First-principles data

Q: What does DFT (r2SCAN) give for ZrTiCuZn intermetallic (Pma2, No. 28)?
A: The size of the Ti NMR quadrupolar coupling CQ is 8.17 MHz, the highest-frequency Ti NQR line is 1.75 MHz, the electric field gradient (EFG) Vzz at copper nuclei is 0.81 ×10²¹ V/m², the η of the EFG at Cu is 0.39, the size of the Cu NMR quadrupolar coupling CQ is 4.31 MHz and the highest-frequency Cu NQR line is 2.21 MHz.

Task: estimate the DFT (r2SCAN) result for Zr5Sb3N (P6_3/mcm, No. 193).
Answer: size of the N NMR quadrupolar coupling CQ 0.310 MHz and highest-frequency N NQR line 0.233 MHz